First-principles data

H-terminated Si(001)-(2×1) under +1.5% in-plane strain, reaction SiCl2(g) + H* → SiHCl2* (insertion in a surface bond) at a surface Si atom, cell cross-section 2.44 nm² parallel to the surface; transition-state theory on HSE06-D3(BJ)//r2SCAN+rVV10 (remark: not checked against measurements); decadic logarithm of the rate per available site in 1/s, from the gas phase over the barrier, at 1 Torr and 400 °C 2.5; decadic logarithm of the rate per available site in 1/s, from the gas phase over the barrier, at 1 Torr and 600 °C 2.3; decadic logarithm of the rate per available site in 1/s, from the gas phase over the barrier, at 1 Torr and 800 °C 2.2; decadic logarithm of the rate per available site in 1/s, from the gas phase over the barrier, at 1 Torr and 1000 °C 2.2; base-10 logarithm of the rate constant (s⁻¹) at 400 °C, with the adsorbed state as the initial state 6.8; base-10 logarithm of the rate constant (s⁻¹) at 600 °C, with the adsorbed state as the initial state 8.0
α-cristobalite SiO2(101) with 4.9 single silanols per nm², etch step (*O)3SiCl + Cl2(g) → (*O)2SiCl2 + *OCl (Cl2 breaking the Si-O back bond), 1.63 nm² cell; transition-state theory on r2SCAN+rVV10 (remark: this method missed its lab check on barriers; a lower path may exist); log base 10 of the number of barrier crossings per second per open site from the gas at 25 °C and 1 Torr -41.8; log base 10 of the number of barrier crossings per second per open site from the gas at 250 °C and 1 Torr -23.1; log base 10 of the number of barrier crossings per second per open site from the gas at 600 °C and 1 Torr -13.1; log10 of the forward rate constant (s⁻¹) at 25 °C, starting from the adsorbed reactant -37.9; log10 of the forward rate constant (s⁻¹) at 250 °C, starting from the adsorbed reactant -16.8; log10 of the forward rate constant (s⁻¹) at 600 °C, starting from the adsorbed reactant -5.5